First-principles data

compound & space group & system & method & remark & result \\
\hline
Hf8C3N3 & C2/m & (001) biaxial strain, ε∥ = +2%, ε⊥ = 0 & PBEsol & - & density of states within about 0.4 eV of the Fermi level 0.439 states/eV per atom; energy relative to the unstrained cell 16.67 meV/atom; mean in-plane stress, positive in tension 9.691 GPa \\
HfVSe4 (hafnium vanadium selenide) & Pc & (001) biaxial strain, ε∥ = +1.5%, ε⊥ = 0 & LDA & - & density of states within about 0.4 eV of the Fermi level 0.457 states/eV per atom; spin polarisation near the Fermi level 71.73 %; largest spin moment on one atom 1.419 μB \\
PtNi3 intermetallic & R-3m & moments aligned ferromagnetically & PBEsol & - & density of states within about 0.4 eV of the Fermi level 1.484 states/eV per atom; spin polarisation near the Fermi level -62.39 %; largest spin moment on one atom 0.726 μB \\
ordered Hf0.2Ti0.8Se2 & P-3m1 & (0001)-plane biaxial strain: -3.6% & PBE+D3(BJ) & - & density of states within about 0.4 eV of the Fermi level 0.326 states/eV per atom; energy relative to the unstrained cell 24.73 meV/atom; mean in-plane stress, positive in tension -5.215 GPa \\
Ge4Si5C3 & P3m1 & under 2 GPa & PBE & doubtful & density of states within about 0.4 eV of the Fermi level 0.141 states/eV per atom \\
Ga4C (gallium carbide) & R-3m & - & PBE & - & density of states within about 0.4 eV of the Fermi level 0.296 states/eV per atom \\
HfNbTi2O8 & Cmm2 & - & PBEsol & - & density of states within about 0.4 eV of the Fermi level 0.346 states/eV per atom; spin polarisation near the Fermi level 37.64 %; largest spin moment on one atom 0.278 μB \\
TiTaNb5N7 (titanium tantalum niobium nitride) & I4mm & - & PBE & - & density of states within about 0.4 eV of the Fermi level 0.451 states/eV per atom \\
Sn3Si3C4Ge2 & Cm & (001)-plane biaxial strain: +2% & PBEsol & - & density of states within about 0.4 eV of the Fermi level 0.124 states/eV per atom; energy relative to the unstrained cell 7.840 meV/atom; mean in-plane stress, positive in tension 3.900 GPa \\
Ta3NbS7Se & P3m1 & (0001) biaxial strain, ε∥ = +3%, ε⊥ = 0 & PBE+D3(BJ) & doubtful & density of states within about 0.4 eV of the Fermi level 0.679 states/eV per atom \\
HfTaMoC3 (hafnium tantalum molybdenum carbide) & P-3m1 & uniaxially strained by -2.25% along [11-20] & revTPSS & - & density of states within about 0.4 eV of the Fermi level 0.341 states/eV per atom \\
Au2Ag3In5Bi2 intermetallic & Cm & lattice parameters set to Au2Ag3In5Sn2 values & r2SCAN & - & density of states within about 0.4 eV of the Fermi level 0.360 states/eV per atom \\
Ta2TiNbO8 (tantalum titanium niobium oxide) & Imm2 & - & PBE & - & density of states within about 0.4 eV of the Fermi level 0.492 states/eV per atom; spin polarisation near the Fermi level 24.33 % \\
MnVO4 (manganese vanadium oxide) & P21/c & (010)-plane biaxial strain: +2.4% & WC & - & density of states within about 0.4 eV of the Fermi level 0.327 states/eV per atom; spin polarisation near the Fermi level 69.80 %; largest spin moment on one atom 3.046 μB \\
PtCu2 intermetallic & Pnnm & lattice parameters set to PtGe2 values & PBE & - & density of states within about 0.4 eV of the Fermi level 0.655 states/eV per atom \\
Ta3NbTi2C6 (tantalum niobium titanium carbide) & Pm & (001) biaxial strain, ε∥ = +2.25%, ε⊥ = 0 & PBE & - & density of states within about 0.4 eV of the Fermi level 0.338 states/eV per atom; energy relative to the unstrained cell 23.06 meV/atom; mean in-plane stress, positive in tension 14.43 GPa \\
HfTaSi4 & Pmma & on the lattice of TiTaSi4 & PBE & - & density of states within about 0.4 eV of the Fermi level 0.350 states/eV per atom \\
Mo4AlSe8 & F-43m & - & PBEsol & doubtful & density of states within about 0.4 eV of the Fermi level 0.377 states/eV per atom; spin polarisation near the Fermi level -20.44 % \\
NbWTi2O8 (niobium tungsten titanium oxide) & Immm & - & r2SCAN & - & density of states within about 0.4 eV of the Fermi level 0.506 states/eV per atom \\
YBi2 & Cmce & +1.8% shear strain between [001] and [100] & rSCAN & - & density of states within about 0.4 eV of the Fermi level 0.380 states/eV per atom \\
SbBP2 & P3m1 & - & rev-vdW-DF2 & - & density of states within about 0.4 eV of the Fermi level 0.273 states/eV per atom \\
Ge3Sb2Se3Te3 & C2/m & (001)-plane biaxial strain: +0.8% & LDA & - & density of states within about 0.4 eV of the Fermi level 0.296 states/eV per atom; energy relative to the unstrained cell 1.185 meV/atom; mean in-plane stress, positive in tension 0.863 GPa \\
Li2Pb5 intermetallic & P4/mbm & - & r2SCAN & doubtful: the k-mesh, or the interpolation on it, may be too coarse & density of states within about 0.4 eV of the Fermi level 0.383 states/eV per atom \\
Al6N5Sb & P3m1 & - & r2SCAN & - & density of states within about 0.4 eV of the Fermi level 0.095 states/eV per atom \\